Calculated properties

PdCo₇ (No. 187), (101̄0) plane strained biaxially by +1%, remaining dimensions unchanged by DFT (PBEsol) (remark: doubtful) -> elastic strain energy 3.494 meV/atom
ordered CuGa₀.₅Al₀.₅Se₂ (No. 39), +3.6% isotropic strain within the (001) plane by SG4 -> elastic strain energy 11.90 meV/atom, average in-plane stress (tensile positive) 2.425 GPa
Ni₆PdFe₅ (No. 65), under uniaxial strain of -4.5% in the [100] direction, other dimensions fixed by MACE-MPA-0 (machine-learned potential) -> elastic strain energy 19.23 meV/atom, uniaxial stress (+ tensile, − compressive) -12.06 GPa
C₆H₁₄N₄O₆ (No. 14), +3% isotropic strain within the (100) plane by rVV10 -> elastic strain energy 1.113 meV/atom, average in-plane stress (tensile positive) 0.683 GPa